DFT results

Formula  Case  Theory  Remark  Result
amorphous indium gallium oxide with an atomic In:Ga ratio of 2:1  O atom (bonded to 2 In and 1 Ga; 1.99 Å from the defect) at interstitial H (charge -1; as a hydroxyl; nearest metals Ga at 2.6 Å, In at 2.7 Å, In at 2.7 Å, In at 2.8 Å and Ga at 3.0 Å)  LAK on r²SCAN geometries  such values missed their lab check; a learned potential made the glass; it may ionize in a larger cell; metals trap two of the electrons, and in HSE06 such forms are almost never as stable as charge +1; the sign means little, as η is near 1  C_Q(¹⁷O) -3.64 MHz
amorphous Ga-Zn oxide (Ga:Zn = 5:1)  O atom (bonded to 2 Ga and 1 Zn; 2.74 Å from the defect) at an O vacancy (charge +2; the missing O was bonded to 2 Ga and 1 Zn; nearest metals Ga at 1.6 Å, Ga at 2.4 Å, Zn at 2.8 Å, Ga at 3.4 Å and Ga at 3.6 Å)  HSE06 on r²SCAN geometries  such values missed their lab check; a learned potential made the glass  C_Q(¹⁷O) 5.83 MHz
a-In–Ga–Zn–O with cation ratio In:Ga:Zn = 3:2:1  O atom (bonded to 3 In and 1 Ga; 3.81 Å from the defect) at an O vacancy holding two H (charge 0; as two H on metals; the missing O was bonded to 2 In and 1 Ga; nearest metals Ga at 2.0 Å, In at 2.0 Å, In at 2.2 Å, Ga at 3.2 Å and Ga at 3.4 Å)  LAK on r²SCAN geometries  such values missed their lab check; a learned potential made the glass  C_Q(¹⁷O) -1.97 MHz
a-In–Ga–Zn–O with cation ratio In:Ga:Zn = 1:1:4  O atom (bonded to 2 Ga and 2 Zn; 2.59 Å from the defect) at interstitial H (charge -1; as a hydroxyl; nearest metals Ga at 2.4 Å, Ga at 2.6 Å, Ga at 2.6 Å, Zn at 2.7 Å and Zn at 2.8 Å)  r2SCAN meta-GGA  such values missed their lab check; a learned potential made the glass; it may ionize in a larger cell; metals trap two of the electrons, and in HSE06 such forms are almost never as stable as charge +1; includes a lasting rearrangement of the glass  C_Q(¹⁷O) 4.44 MHz; electric-field-gradient (EFG) asymmetry η 0.38
amorphous gallium zinc oxide with an atomic Ga:Zn ratio of 2:1  O atom (bonded to 3 Ga and 1 Zn; to 2 Ga and 2 Zn without the defect; 2.42 Å from the defect) at an O vacancy holding one H (charge +1; as H on metal; the missing O was bonded to 3 Ga; nearest metals Ga at 1.8 Å, Ga at 1.9 Å, Ga at 2.8 Å, Ga at 3.5 Å and Ga at 3.7 Å)  HSE06 on r²SCAN geometries  such values missed their lab check; a learned potential made the glass; includes a lasting rearrangement of the glass  C_Q(¹⁷O) -1.90 MHz
a-In–Ga–Zn–O with cation ratio In:Ga:Zn = 5:1:6  O atom (bonded to 1 In and 3 Zn; to 2 In and 2 Zn without the defect; 2.88 Å from the defect) at an O vacancy holding one H (charge -1; as H on metal; the missing O was bonded to 4 Zn; nearest metals Zn at 1.8 Å, Zn at 1.9 Å, Zn at 2.1 Å, Zn at 2.1 Å and Ga at 3.5 Å)  LAK on r²SCAN geometries  such values missed their lab check; a learned potential made the glass; it may ionize in a larger cell; metals trap two of the electrons, and in HSE06 such forms are almost never as stable as charge +1  C_Q(¹⁷O) 3.12 MHz
amorphous indium gallium oxide with an atomic In:Ga ratio of 1:1  O atom (bonded to 2 In and 1 Ga; 2.14 Å from the defect) at interstitial H (charge -1; as a hydroxyl; nearest metals In at 2.4 Å, Ga at 2.6 Å, In at 2.8 Å, Ga at 3.1 Å and Ga at 3.3 Å)  HSE06 on r²SCAN geometries  such values missed their lab check; a learned potential made the glass; metals trap two of the electrons, and in HSE06 such forms are almost never as stable as charge +1  C_Q(¹⁷O) 5.08 MHz
amorphous In-Ga-Zn oxide (In:Ga:Zn = 2:3:1)  O atom (bonded to 2 In and 1 Ga at 1.81 to 2.13 Å), defect-free, quenched sample 6  r²SCAN with semicore states  such values missed their lab check; a learned potential made the glass  C_Q(¹⁷O) 5.25 MHz
amorphous indium zinc oxide with an atomic In:Zn ratio of 1:2  O atom (bonded to 3 In and 1 Zn; 3.19 Å from the defect) at interstitial H (charge -1; as a hydroxyl; nearest metals In at 2.5 Å, In at 2.6 Å, In at 2.8 Å, In at 2.9 Å and In at 3.3 Å)  HSE06 on r²SCAN geometries  such values missed their lab check; a learned potential made the glass; metals trap two of the electrons, and in HSE06 such forms are almost never as stable as charge +1; includes a lasting rearrangement of the glass  C_Q(¹⁷O) -2.94 MHz
a-In–Ga–Zn–O with cation ratio In:Ga:Zn = 1:3:6  O atom (bonded to 1 In, 1 Ga and 2 Zn; 2.51 Å from the defect) at an O vacancy holding one H (charge -1; as H on metal; the missing O was bonded to 1 In, 1 Ga and 2 Zn; nearest metals Zn at 1.6 Å, Zn at 1.8 Å, Ga at 2.2 Å, In at 2.3 Å and Zn at 2.6 Å)  LAK on r²SCAN geometries  such values missed their lab check; a learned potential made the glass; it may ionize in a larger cell; metals trap two of the electrons, and in HSE06 such forms are almost never as stable as charge +1  C_Q(¹⁷O) 2.62 MHz
a-In–Ga–Zn–O with cation ratio In:Ga:Zn = 1:2:1  O atom (bonded to 2 In and 1 Ga; 3.45 Å from the defect) at an O vacancy with two H 2.2 and 4.7 Å away (charge +2; as one H on metal and a hydroxyl; the missing O was bonded to 2 In, 1 Ga and 1 Zn; the metals nearest to the vacant site are Zn at 2.0 Å, Ga at 2.1 Å, In at 2.5 Å, In at 2.9 Å and Ga at 3.2 Å)  LAK on r²SCAN geometries  such values missed their lab check; a learned potential made the glass  C_Q(¹⁷O) 4.53 MHz
a-In–Ga–Zn–O with cation ratio In:Ga:Zn = 2:1:2  O atom (bonded to 2 In, 1 Ga and 1 Zn; 3.42 Å from the defect) at interstitial H (charge -1; as H on metal; nearest metals Zn at 1.6 Å, In at 1.9 Å, Ga at 3.4 Å, Zn at 3.5 Å and Zn at 3.5 Å)  r2SCAN meta-GGA  such values missed their lab check; a learned potential made the glass; usually not the lowest form at this charge; the sign means little, as η is near 1  C_Q(¹⁷O) -1.83 MHz; electric-field-gradient (EFG) asymmetry η 0.95
amorphous gallium zinc oxide with an atomic Ga:Zn ratio of 1:2  O atom (bonded to 1 Ga and 3 Zn; 2.76 Å from the defect) at an O vacancy (charge 0; the missing O was bonded to 2 Ga and 2 Zn; nearest metals Ga at 1.5 Å, Zn at 1.5 Å, Ga at 1.9 Å, Zn at 2.9 Å and Ga at 3.5 Å)  LAK on r²SCAN geometries  such values missed their lab check; a learned potential made the glass; the sign means little, as η is near 1  C_Q(¹⁷O) -1.25 MHz
amorphous Ga-Zn oxide (Ga:Zn = 1:5)  O atom (bonded to 1 Ga and 3 Zn; 3.32 Å from the defect) at interstitial H (charge -1; as a hydroxyl; nearest metals Zn at 2.3 Å, Zn at 2.4 Å, Zn at 2.6 Å, Ga at 2.6 Å and Zn at 2.6 Å)  r2SCAN meta-GGA  such values missed their lab check; a learned potential made the glass; metals trap two of the electrons, and in HSE06 such forms are almost never as stable as charge +1; includes a lasting rearrangement of the glass  C_Q(¹⁷O) -1.19 MHz; electric-field-gradient (EFG) asymmetry η 0.72
amorphous In-Ga oxide (In:Ga = 3:1)  O atom (bonded to 4 In; 3.61 Å from the defect) at an O vacancy (charge 0; the missing O was bonded to 3 In and 1 Ga; nearest metals In at 1.7 Å, In at 2.0 Å, Ga at 2.4 Å, In at 2.7 Å and In at 3.6 Å)  r2SCAN meta-GGA  such values missed their lab check; a learned potential made the glass  C_Q(¹⁷O) 1.09 MHz; electric-field-gradient (EFG) asymmetry η 0.35
amorphous In-Ga oxide (In:Ga = 1:2)  O atom (bonded to 1 In and 2 Ga; 3.96 Å from the defect) at interstitial H (charge -1; as a hydroxyl; nearest metals Ga at 2.5 Å, In at 2.6 Å, Ga at 2.8 Å, In at 2.9 Å and Ga at 2.9 Å)  r2SCAN meta-GGA  such values missed their lab check; a learned potential made the glass; metals trap two of the electrons, and in HSE06 such forms are almost never as stable as charge +1; includes a lasting rearrangement of the glass  C_Q(¹⁷O) 5.22 MHz; electric-field-gradient (EFG) asymmetry η 0.59